Calculated properties

* manganese zinc phosphide (MnZnP₇) (space group P1): HSE06 hybrid DFT calculated least direct gap 2.09 eV
* Na₂CS₃ (space group C2/c): HSE06 hybrid DFT calculated least direct gap 2.67 eV